First-principles data

Calculations on strontium manganese platinum germanide (Sr$_2$MnPt$_4$Ge$_3$) in P-4m2, No. 115 with r²SCAN yield a ρλ along the worst axis of 90.9 ×10⁻¹⁶ Ω m².
Calculations on iron cobalt copper nitride (Fe$_2$CoCuN) in P4/mmm, No. 123 with r²SCAN yield a ρλ along the worst axis of 15.4 ×10⁻¹⁶ Ω m² and a spin polarization of the current of 5 %.
Calculations on lanthanum zinc aluminum germanide (LaZn$_2$AlGe) in P4/nmm, No. 129 with r²SCAN yield a ρλ along the worst axis of 36.7 ×10⁻¹⁶ Ω m².
Calculations on yttrium vanadium germanide (YVGe) in P4/nmm, No. 129 with r²SCAN yield a ρλ along the worst axis of 61.9 ×10⁻¹⁶ Ω m² and a spin polarization of the current of 32 %.
Calculations on HfSbSe$_4$ in C2/m, No. 12 with r2SCAN+rVV10 yield a ρλ along the worst axis of 94.5 ×10⁻¹⁶ Ω m².
Calculations on palladium zinc silicide (Pd$_2$ZnSi$_2$) in C2/m, No. 12 with r²SCAN yield a ρλ along the worst axis of 17.2 ×10⁻¹⁶ Ω m².
With r²SCAN, we obtain for copper zinc germanide (Cu$_6$Zn$_3$Ge) in P2$_1$/m, No. 11 a ρλ along the worst axis of 12.4 ×10⁻¹⁶ Ω m².
With r²SCAN, we obtain for Hf$_2$TiIr$_3$ intermetallic in Immm, No. 71 a ρλ along the worst axis of 37.4 ×10⁻¹⁶ Ω m².
With r²SCAN, we obtain for La$_2$Pd$_2$Zn$_{15}$ intermetallic in R-3m, No. 166 a ρλ along the worst axis of 22.6 ×10⁻¹⁶ Ω m².
With r²SCAN, we obtain for Sc8RhIn3 in P63mc a ρλ along the worst axis of 162 ×10⁻¹⁶ Ω m².
Calculations on Y$_2$Pd$_4$Au$_3$ intermetallic in C2/m, No. 12 with r²SCAN yield a ρλ along the worst axis of 28.8 ×10⁻¹⁶ Ω m².
With r²SCAN, we obtain for Mg$_4$AgZn$_3$ intermetallic in R-3m, No. 166 a ρλ along the worst axis of 10.7 ×10⁻¹⁶ Ω m².
Calculations on La$_2$AgSn intermetallic in P2$_1$/m, No. 11 with r²SCAN yield a ρλ along the worst axis of 58.4 ×10⁻¹⁶ Ω m² and a spin polarization of the current of 54 %.
With r²SCAN, we obtain for ScMg$_6$Ag intermetallic in P-6m2, No. 187 a ρλ along the worst axis of 21.5 ×10⁻¹⁶ Ω m².
Calculations on HfRuRhZn in Pmmm with r²SCAN yield a ρλ along the worst axis of 17.4 ×10⁻¹⁶ Ω m².
With r²SCAN, we obtain for YPdPtAl intermetallic in P-6m2, No. 187 a ρλ along the worst axis of 20.6 ×10⁻¹⁶ Ω m².
With r²SCAN, we obtain for CrMn2Co in P4/mmm a ρλ along the worst axis of 70.7 ×10⁻¹⁶ Ω m² and a spin polarization of the current of 85 %.
Calculations on titanium vanadium aluminum carbide (Ti$_3$VAl$_2$C$_2$) in P3m1, No. 156 with r²SCAN yield a ρλ along the worst axis of 35.4 ×10⁻¹⁶ Ω m².
With r²SCAN, we obtain for MgAg$_4$Au intermetallic in C2/m, No. 12 a ρλ along the worst axis of 11.4 ×10⁻¹⁶ Ω m².
With r²SCAN, we obtain for yttrium platinum silver germanide (Y$_2$Pt$_3$AgGe$_4$) in P-4m2, No. 115 a ρλ along the worst axis of 19.3 ×10⁻¹⁶ Ω m².
With r²SCAN, we obtain for LaCuAgSn$_2$ intermetallic in I-4m2, No. 119 a ρλ along the worst axis of 21.9 ×10⁻¹⁶ Ω m².
Calculations on barium tin antimonide (BaSn$_3$Sb$_2$) in C2/m, No. 12 with r2SCAN+rVV10 yield a ρλ along the worst axis of 78.9 ×10⁻¹⁶ Ω m².
Calculations on HfTi$_6$Sn$_4$ intermetallic in R-3m, No. 166 with r²SCAN yield a ρλ along the worst axis of 93.0 ×10⁻¹⁶ Ω m².
With r²SCAN, we obtain for Nb$_2$PtSn intermetallic in P4/mmm, No. 123 a ρλ along the worst axis of 20.4 ×10⁻¹⁶ Ω m².